Calculated properties

When trigonal In2S2Se in #164 is calculated with LDA, the cell volume per atom is 25.7 Å^3/atom.
When a sheet of MoO3 is calculated with PBEsol, the electron effective mass is 0.57 m0.